DFT results

According to r2SCAN+U, RuTi2GaSr4O12 [C2/m] has a net magnetic moment μ of 0.00 μ_B/atom.
At the HSE06 level, Al6Be2O11 [P21] shows a computed E_gap of 7.07 eV.
At the r²SCAN level, Ti6CO2 [P-31m] shows a V/N of 12.4 Å³/atom.
According to PBEsol+DMFT at 600 K with U = 8.2 eV and J = 0.93 eV, paramagnetic, La3PdAlS7 [P63] (u: 8.2, j: 0.93, double counting: following, bands: pbesol, kelvin: 600) has an energy gap from paramagnetic DMFT of 0.0 eV, a DMFT mass enhancement of 1.15, a DMFT-calculated electronic heat capacity coefficient per f.u. of 4.8 mJ/(mol K²), a DMFT long-time local moment along one axis in the paramagnetic state, maximum over sites of 0.12 μB and a maximum instantaneous local moment along a single axis (DMFT) of 0.87 μB.
According to HSE06, VNbO5 [Pnma] has a computed minimum direct energy gap of 4.06 eV.
At the r2SCAN+U level, FeF3 [P42/mnm] shows a maximum local magnetic moment of 4.07 μB, a magnetization of 0.00 T and an energy by which FM order is favored over the best competing order of -92 meV per magnetic atom. Experimentally, FeF3 (R-3c) has a saturation magnetisation of 0.004 T (300 K, weak ferromagnetic moment). Experimentally, FeF3 (pyrochlore, Fd-3m) has an ordered moment of 3.32 μB (for Fe, neutron diffraction).
According to r²SCAN, Y4InN5 [I4/m] has a decomposition energy (negative if stable) of 48 meV atom⁻¹.
At the HSE06 level, LiYF4 [I41/a] shows a computed E_gap of 10.33 eV. When it is measured, the optical gap is 10.7 eV (single crystal, reflection spectra).
According to r²SCAN, a (10-11)-oriented WB4 surface [P63/mmc] has a surface energy per unit area of 3.05 J m-2.
At the r²SCAN level, a (105)-oriented Pt2NiFe4 surface [I4/mmm] shows a surface energy per unit area of 2.07 J m-2.
At the r²SCAN level, Co2FeMn [P4/mmm] shows an incompressibility of 205 GPa.
At the r²SCAN level, YAlO3 [Pnma] shows a shear modulus of 125.4 GPa and a Young modulus of 314 GPa.
At the HSE06 level, CoCu2SiTe4 [I-42m] shows a computed E_gap of 1.20 eV.
At the r²SCAN level, Ni2Mg5CaO8 [I4/mmm] shows a volumetric mass density of 4.34 g/cm³ and an atomisation energy per atom of 5.17 eV per atom.
According to the RPA on formation and cohesion (on r2SCAN's orbitals), Zn3TeO6 [R3] has a RPA-calculated E_form of -1.53 eV per atom and a RPA cohesive energy of 3.56 eV per atom.
At the r2SCAN+U+rVV10 level, Fe14O21·2H2O [C2] shows a volumetric mass density of 4.70 g/cm³ and a decomposition energy (negative if stable) of 53 meV atom⁻¹.
At the r²SCAN level, Be4CaBaP4 [Cmmm] shows an incompressibility of 73 GPa.
At the r²SCAN level, Co13Pt3 [Imm2] shows a formation energy per atom of -0.06 eV per atom.
At the r2SCAN+U+rVV10 level, Cu3H2Si4CO14 [P-1] shows an incompressibility of 54 GPa.
According to r2SCAN+rVV10, SrLi2F4 [I-4] has a net magnetic moment μ of 0.00 μ_B/atom.
According to r2SCAN+rVV10, a (021)-oriented Bi2Ca3O surface [Cmcm] has an E_vac − EF of 3.94 eV.
At the r²SCAN level, U3N5 [P63/mmc] shows a volumetric mass density of 12.21 g/cm³, a decomposition energy (negative if stable) of 133 meV atom⁻¹, an atomisation energy per atom of 6.57 eV per atom and a DOS at EF of 0.31 per eV per atom.
According to r2SCAN+U+rVV10, Ni2O3 [R-3c] has a formation energy per atom of -0.94 eV per atom. In experiments on Ni2O3 (phase not stated), the formation enthalpy is -489.5 kJ/mol.
At the r2SCAN+U level, ScCoCuF7 [P21/c] shows a computed minimum direct energy gap of 1.24 eV.